First-principles data

## YScO3 [R3c], (11-20) surface, 5.5 Å film
DFT (PBEsol) results
CBM depth below vacuum: 2.52 eV

## ZrSn3Se8 [P-3m1, no. 164], 2D sheet, 1 monolayer
HSE06 hybrid DFT results
CBM depth below vacuum: 5.67 eV

## Sn3S2Se4 [C2/m, no. 12], 2D sheet, 1 monolayer
PBE+D3(BJ) results
CBM depth below vacuum: 5.19 eV

## WMo2S6 [Cm, no. 8], 2D sheet, 2 ML
PBE+D3(BJ) results
remark: doubtful
CBM depth below vacuum: 4.11 eV

## ZnGeBr6 [R3, no. 146], 2D sheet, 5 ML
HSE06@PBE results
remark: doubtful
CBM depth below vacuum: 5.44 eV

## Al3PAs2 (100) [I-4m2, no. 119], 7.9 Å thick
PBE+D3 results
CBM depth below vacuum: 4.31 eV

## GeS (germanium monosulfide), neutral antisite Ge on the S sublattice (GeS) in a sheet, 32-atom supercell
r2SCAN meta-GGA results
CBM depth below vacuum: 4.30 eV

## TiGeO4 [Cmmm], (010) surface, 9.8 Å film
LAK results
CBM depth below vacuum: 6.52 eV

## TiSiO4 (titanium orthosilicate) [Cmmm, no. 65], (100) slab, 12.6 Å thick
HSE06 hybrid DFT results
CBM depth below vacuum: 5.85 eV

## SnGeSSe (11-20) [R3m, no. 160], 6.0 Å thick
DFT-LDA results
CBM depth below vacuum: 4.29 eV

## Mg2ZnO3 (100) [C2/m, no. 12], 19.2 Å thick
DFT (PBE) results
CBM depth below vacuum: 2.69 eV

## CdHgS2, (11-20)-oriented slab, ~8 Å thick ({110} of the parent cubic lattice)
RPBE+D3 results
CBM depth below vacuum: 4.50 eV